First-principles data

formula & space group & functional & remark & result \\
\hline
hexagonal InCa$_{3}$AsO$_{3}$ & P6$_{3}$/mmc & MACE-MPA-0 (machine-learned potential) & - & atomic volume 22.9 A^3/atom \\
RbVI3 & P63/mmc & LDA+U & not the ground state & net spin moment 0.60 μB per atom \\